Relaxed structures from a DFT study of C on Si's site near the interface of SiO2 on the polar faces of 4H-SiC

They can include metastable forms and reference structures, such as a clean host or a free molecule. Learned potentials proposed many of the starting structures, and made any amorphous part.

A periodic cell (C92H8O63Si119), relaxed in HSE06:
282
Lattice="11.0972 0 0 -0.4268 11.089 0 -0.8096 0.6209 25.9901" pbc="T T T"
C 4.054 4.635 0.514
C 3.165 7.626 0.64
C 7.962 1.049 0.746
C 4.934 1.635 0.66
C 0.966 5.301 0.735
C 6.151 6.863 0.713
C 8.27 9.033 0.713
C 10.849 0.116 0.78
C 1.885 2.382 0.775
C 10.012 3.053 0.805
C 7.029 3.892 0.79
C 9.182 6.07 0.814
C 0.18 8.292 0.818
C 5.304 9.818 0.792
C 2.316 10.563 0.774
Si 3.626 2.898 1.245
Si 2.748 5.853 1.183
Si 5.731 5.13 1.303
Si 4.873 8.087 1.343
Si 7.032 10.328 1.284
Si 1.457 0.663 1.395
Si 6.595 2.177 1.365
Si 0.605 3.58 1.4
Si 8.735 4.321 1.401
Si -0.229 6.586 1.448
Si 7.851 7.323 1.357
Si 1.893 8.821 1.356
Si 9.979 9.502 1.389
Si 4.033 11.045 1.373
Si 9.631 1.367 1.512
C 2.748 5.843 3.133
C 6.592 2.152 3.248
C 3.619 2.898 3.172
C 5.724 5.111 3.203
C 7.873 7.319 3.24
C 4.875 8.073 3.225
C 1.903 8.806 3.242
C 7.032 10.313 3.201
C 1.466 0.668 3.273
C 9.6 1.388 3.345
C 0.617 3.609 3.275
C 8.733 4.358 3.272
C -0.224 6.572 3.299
C 9.996 9.522 3.269
C 4.033 11.036 3.251
Si 2.34 4.125 3.829
Si 4.445 6.341 3.83
Si 6.589 8.572 3.842
Si 6.169 0.429 3.87
Si 3.183 1.178 3.865
Si 0.208 1.895 3.931
Si 8.296 2.633 3.898
Si 5.307 3.387 3.851
Si 10.442 4.844 3.9
Si 7.434 5.595 3.86
Si 1.495 7.072 3.858
Si 9.578 7.804 3.895
Si 3.604 9.307 3.873
Si 0.616 10.025 3.889
Si 8.723 10.75 3.908
C 5.311 3.38 5.75
C 2.342 4.124 5.739
C 4.451 6.343 5.733
C 6.588 8.565 5.741
C 6.168 0.416 5.761
C 3.183 1.171 5.766
C 0.198 1.895 5.803
C 8.294 2.631 5.777
C 10.44 4.848 5.776
C 7.439 5.595 5.75
C 1.492 7.072 5.752
C 9.582 7.806 5.775
C 3.605 9.303 5.766
C 0.619 10.028 5.781
C 8.721 10.753 5.787
Si 1.48 0.667 6.408
Si 9.575 1.394 6.391
Si 6.583 2.137 6.383
Si 3.611 2.892 6.392
Si 0.638 3.628 6.385
Si 8.725 4.361 6.377
Si 5.727 5.111 6.365
Si 2.761 5.843 6.387
Si -0.218 6.577 6.375
Si 7.862 7.327 6.366
Si 4.883 8.066 6.375
Si 1.906 8.796 6.394
Si 10.008 9.53 6.404
Si 7.012 10.277 6.404
Si 4.035 11.025 6.397
C 5.724 5.112 8.247
C -0.213 6.581 8.249
C 7.859 7.333 8.241
C 1.477 0.669 8.295
C 9.572 1.39 8.262
C 6.578 2.126 8.264
C 3.612 2.884 8.288
C 0.643 3.627 8.26
C 8.728 4.357 8.253
C 2.758 5.841 8.283
C 4.885 8.063 8.269
C 1.906 8.796 8.283
C 10.009 9.534 8.286
C 7.011 10.28 8.295
C 4.034 11.019 8.293
Si 6.989 3.857 8.84
Si 9.161 6.115 8.828
Si 7.869 0.919 8.925
Si 4.881 1.651 8.945
Si 1.908 2.4 8.926
Si 10.037 3.105 8.85
Si 4.032 4.607 8.92
Si 1.051 5.346 8.913
Si 6.162 6.831 8.893
Si 3.189 7.565 8.921
Si 0.197 8.3 8.904
Si 8.294 9.045 8.908
Si 5.306 9.78 8.931
Si 2.33 10.522 8.919
Si -0.667 11.266 8.91
C 10.048 3.092 10.708
C 6.98 3.846 10.689
C 9.161 6.12 10.674
C 7.87 0.925 10.837
C 1.906 2.408 10.828
C 4.038 4.607 10.824
C 1.051 5.34 10.819
C 6.165 6.828 10.789
C 3.193 7.565 10.826
C 0.194 8.293 10.792
C 8.293 9.044 10.8
C 5.305 9.774 10.838
C 2.325 10.522 10.804
C -0.672 11.274 10.799
C 4.878 1.649 10.872
Si 8.729 4.353 11.093
Si 1.468 0.674 11.406
Si 5.771 5.092 11.389
Si -0.258 6.559 11.397
Si 7.882 7.297 11.393
Si 1.897 8.797 11.421
Si 10.012 9.541 11.394
Si 7.017 10.276 11.445
Si 9.583 1.426 11.456
Si 6.597 2.17 11.468
Si 3.599 2.9 11.499
Si 0.599 3.618 11.453
Si 2.764 5.841 11.453
Si 4.9 8.047 11.483
Si 4.019 10.995 11.481
C 8.735 4.336 12.815
C 1.473 0.675 13.261
C 5.824 5.081 13.264
C -0.284 6.527 13.295
C 7.902 7.265 13.287
C 1.881 8.792 13.294
C 10.016 9.556 13.26
C 7.016 10.276 13.329
C 9.577 1.452 13.427
C 6.605 2.191 13.42
C 0.556 3.619 13.399
C 2.784 5.852 13.353
C 4.918 8.027 13.447
C 4.017 10.977 13.398
C 3.577 2.921 13.456
Si 10.192 4.788 13.841
Si 7.641 5.432 13.802
Si 9.598 7.811 13.843
Si 8.354 2.884 13.882
Si 4.555 6.25 13.95
Si 1.422 7.066 13.894
Si 0.618 10.042 13.88
Si 8.728 10.774 13.923
Si 6.164 0.426 13.966
Si 3.158 1.145 13.956
Si 0.22 1.868 13.989
Si 5.326 3.446 13.982
Si 2.237 4.189 14.018
Si 6.668 8.52 13.973
Si 3.558 9.214 14.036
C 8.726 4.407 15.131
H 1.262 7.142 15.341
O 9.552 7.949 15.472
O 0.671 10.21 15.523
O 6.053 0.408 15.578
O 2.947 1.031 15.583
O 0.423 1.651 15.649
O 5.43 3.756 15.62
O 1.976 4.492 15.626
O 4.766 5.986 15.591
O 7.009 8.563 15.599
O 8.742 10.52 15.551
O 3.34 8.974 15.655
Si 8.505 9.012 16.122
Si 1.528 0.54 16.212
H 8.706 4.449 16.213
C 5.1 4.87 16.368
Si 2.512 5.157 17.002
O 2.527 6.763 17.04
Si 6.207 0.721 17.137
H 10.371 1.708 17.06
Si 3.11 8.271 17.108
O 4.015 4.544 17.174
O 6.112 5.186 17.244
O 7.396 1.792 17.313
O 4.829 1.345 17.729
O 8.789 8.97 17.685
O 4.562 8.23 17.792
O 1.228 11.483 17.811
O 9.97 1.479 17.908
O 6.135 10.404 17.862
O 2.086 9.082 18.062
Si 8.587 2.149 18.344
O 1.699 4.631 18.288
O 8.752 3.77 18.405
O 9 6.487 18.637
Si 5.623 9.081 18.641
Si 5.754 5.006 18.879
Si 8.429 7.984 18.906
Si 1.497 10.315 18.931
O 6.818 8.069 19.02
Si 4.527 2.178 19.089
O 5.453 3.463 19.219
O 2.974 2.581 19.279
H 4.711 5.913 19.344
Si 8.635 5.074 19.358
Si 1.917 3.743 19.628
O 0.098 10.023 19.67
O 8.161 1.504 19.767
O 7.089 5.279 19.758
O 4.921 9.582 19.992
O 0.484 3.141 20.082
O 2.55 10.659 20.134
O 9.093 8.557 20.246
O 4.976 1.19 20.278
O 9.598 4.831 20.633
Si 4.092 10.783 20.658
Si -0.996 9.681 20.806
O 2.454 4.654 20.882
Si -0.566 3.643 21.227
Si 8.678 1.169 21.254
O 9.222 10.958 21.265
O 9.59 2.433 21.706
O 1.067 6.716 21.754
O -0.242 9.024 22.082
O 7.363 0.955 22.199
Si 1.647 5.253 22.16
O 4.534 10.702 22.213
O 0.368 4.26 22.419
Si 0.201 7.641 22.764
Si 5.639 11.545 23.062
O 9.983 6.79 23.222
O 2.508 5.474 23.514
O 5.233 1.579 23.844
O 8.832 4.465 24.13
O 1.15 7.92 24.05
O 4.121 3.704 24.245
O 9.75 2.035 24.336
O 5.056 6.003 24.32
O 3.932 8.198 24.288
O 6.67 8.252 24.306
O 6.177 10.662 24.291
O 2.634 1.585 24.384
O 2.374 10.121 24.352
O 8.716 10.377 24.361
O -0.001 11.263 24.354
Si 9.595 5.88 24.492
Si 3.665 5.175 24.614
Si 4.086 2.207 24.764
Si 5.31 7.52 24.837
Si 2.437 8.569 24.781
Si 7.314 9.679 24.848
Si 1.498 11.33 24.922
Si 9.63 11.634 24.908
Si 8.795 3.125 25.072
O -0.098 5.668 25.314
O 7.445 2.148 25.361
O 8.558 6.769 25.372
H 0.992 3.01 25.671
H 6.248 4.498 25.686
H -0.649 8.868 25.714
H 4.465 10.451 25.69

A periodic cell (C92H8O63Si119, charge -1, net moment 1 μB), relaxed in HSE06:
282
Lattice="11.0972 0 0 -0.4268 11.089 0 -0.8096 0.6209 25.9901" pbc="T T T"
C 4.054 4.639 0.509
C 3.166 7.635 0.64
C 7.965 1.06 0.749
C 4.936 1.64 0.656
C 0.97 5.305 0.739
C 6.155 6.868 0.711
C 8.273 9.039 0.713
C 10.851 0.119 0.779
C 1.89 2.389 0.773
C 10.012 3.062 0.801
C 7.028 3.9 0.792
C 9.183 6.075 0.814
C 0.182 8.297 0.82
C 5.306 9.823 0.794
C 2.317 10.572 0.776
Si 3.63 2.904 1.246
Si 2.756 5.858 1.188
Si 5.728 5.135 1.309
Si 4.876 8.09 1.349
Si 7.035 10.334 1.292
Si 1.455 0.673 1.4
Si 6.592 2.185 1.369
Si 0.606 3.579 1.405
Si 8.735 4.326 1.4
Si 7.852 7.329 1.36
Si 1.893 8.828 1.358
Si 9.979 9.508 1.393
Si 4.035 11.052 1.375
Si 9.64 1.373 1.516
Si -0.228 6.591 1.451
C 2.75 5.843 3.135
C 6.589 2.153 3.249
C 3.617 2.9 3.175
C 5.724 5.114 3.206
C 7.873 7.32 3.243
C 4.875 8.077 3.229
C 1.904 8.805 3.243
C 7.033 10.312 3.205
C 1.468 0.667 3.277
C 9.598 1.392 3.348
C 0.617 3.611 3.277
C 8.733 4.358 3.272
C -0.225 6.575 3.3
C 9.997 9.526 3.273
C 4.035 11.04 3.252
Si 5.307 3.387 3.847
Si 2.336 4.126 3.831
Si 4.444 6.343 3.825
Si 6.587 8.573 3.84
Si 6.172 0.427 3.87
Si 3.182 1.177 3.867
Si 0.208 1.895 3.922
Si 8.293 2.631 3.9
Si 10.445 4.844 3.899
Si 7.434 5.593 3.861
Si 1.496 7.068 3.859
Si 9.579 7.805 3.894
Si 3.605 9.31 3.874
Si 0.619 10.025 3.89
Si 8.72 10.755 3.907
C 2.341 4.115 5.742
C 4.449 6.334 5.734
C 6.586 8.556 5.743
C 6.165 0.408 5.763
C 3.181 1.162 5.77
C 0.197 1.887 5.802
C 8.292 2.625 5.78
C 5.307 3.371 5.751
C 10.438 4.841 5.778
C 7.437 5.588 5.753
C 1.49 7.064 5.754
C 9.58 7.799 5.778
C 3.603 9.294 5.768
C 0.617 10.019 5.784
C 8.719 10.745 5.789
Si 1.479 0.659 6.407
Si 9.574 1.387 6.389
Si 6.581 2.13 6.382
Si 3.609 2.883 6.391
Si 0.637 3.62 6.382
Si 8.722 4.354 6.377
Si 5.725 5.103 6.363
Si 2.758 5.835 6.385
Si -0.219 6.57 6.373
Si 7.86 7.32 6.366
Si 4.881 8.058 6.373
Si 1.905 8.789 6.394
Si 10.007 9.523 6.403
Si 7.01 10.27 6.402
Si 4.033 11.016 6.397
C 5.724 5.109 8.25
C 7.859 7.329 8.245
C 1.476 0.666 8.299
C 9.572 1.387 8.265
C 6.577 2.123 8.268
C 3.612 2.882 8.294
C 0.642 3.624 8.263
C 8.728 4.355 8.259
C 2.758 5.838 8.286
C -0.214 6.579 8.252
C 4.885 8.06 8.272
C 1.906 8.792 8.288
C 10.009 9.532 8.29
C 7.011 10.276 8.298
C 4.034 11.017 8.299
Si 10.037 3.103 8.85
Si 6.988 3.854 8.839
Si 9.161 6.113 8.828
Si 7.869 0.916 8.922
Si 4.882 1.649 8.946
Si 1.907 2.397 8.925
Si 4.033 4.606 8.92
Si 1.051 5.343 8.909
Si 6.161 6.829 8.893
Si 3.189 7.562 8.92
Si 0.197 8.298 8.903
Si 8.294 9.043 8.907
Si 5.306 9.778 8.929
Si 2.329 10.519 8.918
Si -0.668 11.264 8.91
C 10.049 3.093 10.711
C 6.981 3.847 10.692
C 9.161 6.12 10.678
C 7.87 0.925 10.841
C 1.907 2.408 10.832
C 4.039 4.608 10.827
C 1.052 5.34 10.821
C 6.166 6.829 10.793
C 3.194 7.566 10.829
C 0.195 8.294 10.795
C 8.294 9.044 10.803
C 5.306 9.775 10.841
C 2.325 10.523 10.809
C -0.672 11.274 10.802
C 4.879 1.648 10.876
Si 8.73 4.353 11.094
Si 1.469 0.674 11.406
Si 5.771 5.091 11.39
Si -0.258 6.559 11.396
Si 7.882 7.298 11.393
Si 1.897 8.797 11.421
Si 10.012 9.541 11.394
Si 7.017 10.276 11.444
Si 9.585 1.426 11.455
Si 6.597 2.171 11.467
Si 3.6 2.9 11.498
Si 0.6 3.617 11.452
Si 2.765 5.841 11.452
Si 4.9 8.046 11.482
Si 4.02 10.995 11.48
C 8.735 4.334 12.818
C 1.473 0.672 13.265
C 5.825 5.078 13.268
C -0.283 6.526 13.298
C 7.902 7.263 13.291
C 1.881 8.79 13.298
C 10.016 9.554 13.264
C 7.016 10.274 13.333
C 9.577 1.45 13.431
C 6.605 2.189 13.424
C 0.557 3.617 13.402
C 2.784 5.85 13.356
C 4.018 10.975 13.401
C 3.577 2.919 13.461
C 4.918 8.025 13.451
Si 10.193 4.787 13.841
Si 7.641 5.43 13.804
Si 9.599 7.809 13.843
Si 8.354 2.881 13.884
Si 4.555 6.248 13.948
Si 1.422 7.064 13.894
Si 0.618 10.04 13.882
Si 8.727 10.773 13.923
Si 6.165 0.424 13.966
Si 3.158 1.143 13.957
Si 0.22 1.867 13.988
Si 5.326 3.444 13.982
Si 2.237 4.187 14.018
Si 6.668 8.518 13.973
Si 3.559 9.213 14.035
C 8.727 4.404 15.133
H 1.263 7.137 15.342
O 9.552 7.946 15.474
O 0.671 10.207 15.528
O 6.052 0.408 15.581
O 2.948 1.029 15.587
O 5.427 3.754 15.624
O 1.98 4.489 15.63
O 4.763 5.983 15.594
O 7.007 8.561 15.602
O 8.742 10.518 15.554
O 0.423 1.649 15.653
O 3.34 8.975 15.659
Si 8.505 9.009 16.121
Si 1.528 0.538 16.211
H 8.708 4.447 16.216
C 5.099 4.868 16.368
Si 2.513 5.157 17.003
O 2.529 6.763 17.046
Si 6.206 0.72 17.137
H 10.368 1.702 17.055
Si 3.11 8.272 17.109
O 4.017 4.545 17.182
O 6.113 5.186 17.245
O 7.393 1.793 17.317
O 4.828 1.343 17.732
O 8.788 8.968 17.686
O 4.56 8.232 17.797
O 1.228 11.482 17.813
O 9.968 1.478 17.905
O 6.137 10.404 17.863
O 2.084 9.081 18.065
Si 8.586 2.147 18.346
O 1.697 4.634 18.288
O 8.751 3.768 18.41
O 8.997 6.485 18.639
Si 5.623 9.082 18.643
Si 5.753 5.004 18.878
Si 8.428 7.983 18.907
Si 1.497 10.315 18.932
O 6.817 8.07 19.023
Si 4.525 2.177 19.09
O 5.454 3.461 19.218
O 2.972 2.585 19.276
H 4.712 5.912 19.346
Si 8.634 5.072 19.362
Si 1.915 3.746 19.629
O 0.097 10.025 19.67
O 8.162 1.499 19.767
O 7.087 5.277 19.76
O 4.922 9.587 19.993
O 0.482 3.144 20.079
O 2.55 10.659 20.135
O 9.095 8.556 20.245
O 4.972 1.193 20.281
O 9.597 4.831 20.635
Si 4.092 10.785 20.664
Si -0.995 9.679 20.81
O 2.455 4.657 20.88
Si -0.564 3.643 21.23
Si 8.676 1.167 21.258
O 9.218 10.955 21.262
O 9.592 2.431 21.7
O 1.063 6.714 21.751
O -0.238 9.022 22.079
O 7.358 0.957 22.194
Si 1.65 5.256 22.164
O 4.536 10.703 22.215
O 0.373 4.257 22.416
Si 0.205 7.641 22.77
Si 5.637 11.551 23.07
O 9.986 6.792 23.222
O 2.511 5.478 23.511
O 5.227 1.587 23.835
O 1.161 7.923 24.044
O 8.843 4.467 24.12
O 4.122 3.709 24.233
O 9.743 2.036 24.332
O 5.054 6.013 24.311
O 3.934 8.21 24.287
O 6.668 8.262 24.298
O 2.369 10.129 24.346
O 6.178 10.669 24.292
O 2.632 1.591 24.377
O 8.713 10.384 24.352
O -0.001 11.27 24.351
Si 9.596 5.883 24.498
Si 3.669 5.178 24.62
Si 4.083 2.215 24.768
Si 5.311 7.527 24.84
Si 2.44 8.58 24.789
Si 7.316 9.684 24.853
Si 1.497 11.338 24.928
Si 9.63 11.639 24.913
Si 8.794 3.132 25.075
O -0.094 5.68 25.313
O 7.44 2.161 25.359
O 8.555 6.772 25.369
H 0.997 3.018 25.669
H 6.249 4.504 25.688
H -0.649 8.873 25.716
H 4.466 10.457 25.692
